Calculated properties

At the r2SCAN+rVV10 with HSE06 band edges level, Cs₂PtC₂ (101̄0) covered by TbZn (111) (remark: this method failed a lab check: a barrier's change between two metals on one substrate; 4f levels left out) shows an electron barrier of 0.00332 eV and a hole barrier of 1.51 eV.